Within MS2, Br2 Cl2 K1 Pd1 Rb1 (#10) (remark: doubtful: it includes the strain energy of another functional's geometry) is found to have an energy relative to the composition-weighted average of RbKPdBr₄ and RbKPdCl₄ in their Pmmm forms of 0.472 meV per atom.